We ran r²SCAN+rVV10 on Ba4Cr2US9 (P321, No. 150) and found that its 5p orbital population per Ba atom (occupied states) is 6.0, its DOS-weighted average of E − E_VBM over occupied Ba 5p states is -12.89 eV, its 3d orbital population per Cr atom (occupied states) is 4.7, its DOS-weighted average of E − E_VBM over occupied Cr 3d states is -2.62 eV, its 6d orbital population per U atom (occupied states) is 2.5 and its 5f orbital population per U atom (occupied states) is 2.9.
When Hf2PTe (P63/mmc, No. 194) is calculated with r²SCAN, the 5p orbital population per Te atom (occupied states) is 4.4 and the occupied Te 5p band center relative to the Fermi level is -4.58 eV.
When Ba2Pt3RuO12 (R-3m, No. 166) is calculated with r²SCAN, the 2p orbital population per O atom (occupied states) is 4.9 and the occupied O 2p band center relative to the Fermi level is -3.47 eV.
We ran r²SCAN on FeNi12Sn3 (P4/mmm, No. 123) and found that its 5p orbital population per Sn atom (occupied states) is 3.0 and its occupied Sn 5p band center relative to the Fermi level is -4.58 eV.
We ran r²SCAN on TiPt7Ge2 (I4/mmm, No. 139) and found that its 4p orbital population per Ge atom (occupied states) is 2.8 and its occupied Ge 4p band center relative to the Fermi level is -5.11 eV.
We ran r²SCAN on Sc12Co6Al (Im-3, No. 204) and found that its 3d orbital population per Sc atom (occupied states) is 1.9, its occupied Sc 3d band center relative to the Fermi level is -1.42 eV, its 3d orbital population per Co atom (occupied states) is 8.0, its occupied Co 3d band center relative to the Fermi level is -1.90 eV, its 3p orbital population per Al atom (occupied states) is 3.0 and its occupied Al 3p band center relative to the Fermi level is -1.57 eV.
We ran r²SCAN on Ca2Rh3In (R-3m) and found that its 4d orbital population per Rh atom (occupied states) is 8.6, its occupied Rh 4d band center relative to the Fermi level is -1.93 eV, its 5s orbital population per In atom (occupied states) is 1.3, its occupied In 5s band center relative to the Fermi level is -6.38 eV, its 5p orbital population per In atom (occupied states) is 2.4 and its occupied In 5p band center relative to the Fermi level is -2.78 eV.
When C12H10Cl2N4Zn (C2/c) is calculated with r²SCAN+rVV10, the 3d orbital population per Zn atom (occupied states) is 10, the DOS-weighted average of E − E_VBM over occupied Zn 3d states is -4.98 eV, the 2p orbital population per C atom (occupied states) is 2.8, the DOS-weighted average of E − E_VBM over occupied C 2p states is -4.97 eV, the 2p orbital population per N atom (occupied states) is 3.5 and the DOS-weighted average of E − E_VBM over occupied N 2p states is -5.44 eV.
When Tl4InCl5 (I4) is calculated with r²SCAN+rVV10, the 6s orbital population per Tl atom (occupied states) is 1.9, the DOS-weighted average of E − E_VBM over occupied Tl 6s states is -3.76 eV, the 6p orbital population per Tl atom (occupied states) is 0.8, the 5s orbital population per In atom (occupied states) is 1.7, the DOS-weighted average of E − E_VBM over occupied In 5s states is -2.21 eV and the 5p orbital population per In atom (occupied states) is 1.0.
We ran r²SCAN on Am3TaO7 (Cmcm) and found that its 6d orbital population per Am atom (occupied states) is 1.1, its DOS-weighted average of E − E_VBM over occupied Am 6d states is -5.07 eV, its 5f orbital population per Am atom (occupied states) is 6.3, its DOS-weighted average of E − E_VBM over occupied Am 5f states is -1.09 eV, its 5d orbital population per Ta atom (occupied states) is 2.3 and its DOS-weighted average of E − E_VBM over occupied Ta 5d states is -6.16 eV.
When Zr5Si2Bi (I4/mcm, No. 140) is calculated with r²SCAN, the 6p orbital population per Bi atom (occupied states) is 3.6 and the occupied Bi 6p band center relative to the Fermi level is -3.35 eV.
We ran r²SCAN on CaMg3Ag4 (P4/mmm) and found that its 4d orbital population per Ag atom (occupied states) is 9.9 and its occupied Ag 4d band center relative to the Fermi level is -5.21 eV.
We ran r²SCAN on Ti4Pd5 (P63/mcm, No. 193) and found that its 3d orbital population per Ti atom (occupied states) is 2.8, its occupied Ti 3d band center relative to the Fermi level is -2.00 eV, its 4d orbital population per Pd atom (occupied states) is 9.2 and its occupied Pd 4d band center relative to the Fermi level is -3.81 eV.
When Cu2Ti3Nb(PO4)6 (R3, No. 146) is calculated with r²SCAN+U, the 3d orbital population per Cu atom (occupied states) is 9.8, the DOS-weighted average of E − E_VBM over occupied Cu 3d states is -0.69 eV, the 3d orbital population per Ti atom (occupied states) is 1.9, the DOS-weighted average of E − E_VBM over occupied Ti 3d states is -5.86 eV, the 4d orbital population per Nb atom (occupied states) is 2.6 and the DOS-weighted average of E − E_VBM over occupied Nb 4d states is -7.43 eV.
We ran r²SCAN on Y4ZnGa3 (P4/mmm, No. 123) and found that its 4p orbital population per Ga atom (occupied states) is 2.3 and its occupied Ga 4p band center relative to the Fermi level is -2.00 eV.
When Ca2FePdO6 (C2/m, No. 12) is calculated with r²SCAN+U, the 3d orbital population per Fe atom (occupied states) is 5.6, the occupied Fe 3d band center relative to the Fermi level is -5.64 eV, the 4d orbital population per Pd atom (occupied states) is 7.8, the occupied Pd 4d band center relative to the Fermi level is -3.86 eV, the 2p orbital population per O atom (occupied states) is 5.1 and the occupied O 2p band center relative to the Fermi level is -2.49 eV.
When AcTaON2 (P1, No. 1) is calculated with r²SCAN, the 2p orbital population per O atom (occupied states) is 4.8, the DOS-weighted average of E − E_VBM over occupied O 2p states is -3.61 eV, the 2p orbital population per N atom (occupied states) is 4.0 and the DOS-weighted average of E − E_VBM over occupied N 2p states is -2.41 eV.
We ran r²SCAN on K2HgCdF6 (P21/c) and found that its 2p orbital population per F atom (occupied states) is 5.8 and its DOS-weighted average of E − E_VBM over occupied F 2p states is -2.29 eV.
When YPtAuZn (R3m, No. 160) is calculated with r²SCAN, the 3d orbital population per Zn atom (occupied states) is 10 and the occupied Zn 3d band center relative to the Fermi level is -7.53 eV.
When Tl6In3Br14 (P3, No. 143) is calculated with r²SCAN+rVV10, the 6s orbital population per Tl atom (occupied states) is 2.0, the DOS-weighted average of E − E_VBM over occupied Tl 6s states is -4.93 eV, the 6p orbital population per Tl atom (occupied states) is 0.8, the 5s orbital population per In atom (occupied states) is 1.1, the DOS-weighted average of E − E_VBM over occupied In 5s states is -6.45 eV and the 5p orbital population per In atom (occupied states) is 1.4.
When Cs3K2AgBi2 (R-3m, No. 166) is calculated with r²SCAN+rVV10, the 6s orbital population per Bi atom (occupied states) is 1.8, the DOS-weighted average of E − E_VBM over occupied Bi 6s states is -9.36 eV, the 6p orbital population per Bi atom (occupied states) is 4.6 and the DOS-weighted average of E − E_VBM over occupied Bi 6p states is -0.62 eV.
We ran r²SCAN+U on Pu(HF2)F2 (Cmcm) and found that its 6d orbital population per Pu atom (occupied states) is 0.9, its DOS-weighted average of E − E_VBM over occupied Pu 6d states is -6.40 eV, its 5f orbital population per Pu atom (occupied states) is 5.1, its DOS-weighted average of E − E_VBM over occupied Pu 5f states is -0.95 eV, its 1s orbital population per H atom (occupied states) is 0.3 and its DOS-weighted average of E − E_VBM over occupied H 1s states is -9.65 eV.
We ran r²SCAN+U+rVV10 on InSnVBr6 (P312, No. 149) and found that its 5s orbital population per In atom (occupied states) is 1.9, its DOS-weighted average of E − E_VBM over occupied In 5s states is -2.79 eV, its 5p orbital population per In atom (occupied states) is 0.9, its 5s orbital population per Sn atom (occupied states) is 1.7, its DOS-weighted average of E − E_VBM over occupied Sn 5s states is -6.02 eV and its 5p orbital population per Sn atom (occupied states) is 1.6.
We ran r²SCAN+rVV10 on K3LaAc2S6 (C2/m) and found that its 3p orbital population per K atom (occupied states) is 6.0, its DOS-weighted average of E − E_VBM over occupied K 3p states is -12.31 eV, its 5d orbital population per La atom (occupied states) is 1.7, its 4f orbital population per La atom (occupied states) is 0.2, its DOS-weighted average of E − E_VBM over occupied La 4f states is -0.44 eV and its 6d orbital population per Ac atom (occupied states) is 1.8.
When SrPt2Al3 (C2/m) is calculated with r²SCAN, the 5d orbital population per Pt atom (occupied states) is 9.1, the occupied Pt 5d band center relative to the Fermi level is -4.05 eV, the 3p orbital population per Al atom (occupied states) is 2.2 and the occupied Al 3p band center relative to the Fermi level is -3.67 eV.
When Y2Zn16Si (R3m, No. 160) is calculated with r²SCAN, the 4d orbital population per Y atom (occupied states) is 3.0, the occupied Y 4d band center relative to the Fermi level is -2.47 eV, the 3d orbital population per Zn atom (occupied states) is 10, the occupied Zn 3d band center relative to the Fermi level is -8.04 eV, the 3p orbital population per Si atom (occupied states) is 3.9 and the occupied Si 3p band center relative to the Fermi level is -3.88 eV.
When ordered Cs2.5Rb0.5Bi (P-6m2, No. 187) is calculated with r²SCAN+rVV10, the 6p orbital population per Bi atom (occupied states) is 4.7 and the DOS-weighted average of E − E_VBM over occupied Bi 6p states is -0.45 eV.
We ran r²SCAN on TaPt2Cu2 (C2/m, No. 12) and found that its 5d orbital population per Ta atom (occupied states) is 4.0, its occupied Ta 5d band center relative to the Fermi level is -3.57 eV, its 5d orbital population per Pt atom (occupied states) is 9.0, its occupied Pt 5d band center relative to the Fermi level is -4.02 eV, its 3d orbital population per Cu atom (occupied states) is 9.7 and its occupied Cu 3d band center relative to the Fermi level is -3.18 eV.
We ran r²SCAN+rVV10 on Y8Bi3AsTe4 (R-3m, No. 166) and found that its 4d orbital population per Y atom (occupied states) is 2.1, its 6s orbital population per Bi atom (occupied states) is 1.6, its occupied Bi 6s band center relative to the Fermi level is -11.54 eV, its 6p orbital population per Bi atom (occupied states) is 3.9, its occupied Bi 6p band center relative to the Fermi level is -2.94 eV and its 4s orbital population per As atom (occupied states) is 1.5.
When GeN2I2 (C2/m, No. 12) is calculated with r²SCAN+rVV10, the 5p orbital population per I atom (occupied states) is 5.1 and the DOS-weighted average of E − E_VBM over occupied I 5p states is -1.97 eV.
When NaPdGaO4 (Imma) is calculated with r²SCAN, the 2p orbital population per O atom (occupied states) is 4.9 and the DOS-weighted average of E − E_VBM over occupied O 2p states is -2.79 eV.
We ran r²SCAN on ScCu5Zn7 (Imm2, No. 44) and found that its 3d orbital population per Sc atom (occupied states) is 2.1, its occupied Sc 3d band center relative to the Fermi level is -1.81 eV, its 3d orbital population per Cu atom (occupied states) is 9.8, its occupied Cu 3d band center relative to the Fermi level is -3.36 eV, its 3d orbital population per Zn atom (occupied states) is 10 and its occupied Zn 3d band center relative to the Fermi level is -7.57 eV.